crystal & space group & case & functional & remark & substitutional energy [eV] \\
\hline
Ru2NiB2 & P4/mbm & Al substituting for Ni, 1 in 8 & HSE06 & doubtful: it includes the strain energy of another functional's geometry & -0.81 \\
InLa2Pd2 & P4/mbm, #127 & silver-on-palladium substitution (AgPd), 1 in 12 & r2SCAN-L & doubtful: it includes the strain energy of another functional's geometry & 1.11 \\
AlCu2Ti & Fm-3m, #225 & gallium-on-aluminum substitution (GaAl), 1 in 8 & r2SCAN+SOC & - & 0.28 \\
ordered In0.75Al0.25Sb & I-42m, #121 & mercury-on-indium substitution (HgIn) (site 2 of 2), 1 in 12 & HSE06 & - & 1.08 \\